KNaPtTe2 (Cmc21) by r²SCAN+rVV10, harmonic => r2SCAN+vdW rms vibrational amplitude of Te per Cartesian direction at 298 K 0.1206 Å
Tb5Li3Te8 (R-3m, #166) by r²SCAN+rVV10, harmonic => r2SCAN+vdW rms vibrational amplitude of Te per Cartesian direction at 298 K 0.1 Å
Ho5PbTe4 (I4/m, #87) by r²SCAN+rVV10, harmonic => r2SCAN+vdW rms vibrational amplitude of Te per Cartesian direction at 298 K 0.0935 Å
PtPdTe3 (R-3m, #166) by r²SCAN+rVV10, harmonic => r2SCAN+vdW rms vibrational amplitude of Te per Cartesian direction at 298 K 0.0865 Å
Sc5GeTe5 (C2/m) by r²SCAN+rVV10, harmonic => r2SCAN+vdW rms vibrational amplitude of Te per Cartesian direction at 298 K 0.0929 Å
Ga2CuAsTe2 (I-4m2, #119) by r²SCAN+rVV10, harmonic => r2SCAN+vdW rms vibrational amplitude of Te per Cartesian direction at 298 K 0.0962 Å
Sc5SiTe4 (R-3m, #166), element: Te by r²SCAN+rVV10, harmonic => r2SCAN+vdW rms vibrational amplitude of Te per Cartesian direction at 298 K 0.0837 Å
GaEr3Te2 (Immm, #71) by r²SCAN+rVV10, harmonic => r2SCAN+vdW rms vibrational amplitude of Te per Cartesian direction at 298 K 0.0839 Å
BiPtTe (P213) by r²SCAN+rVV10, harmonic => r2SCAN+vdW rms vibrational amplitude of Te per Cartesian direction at 298 K 0.0876 Å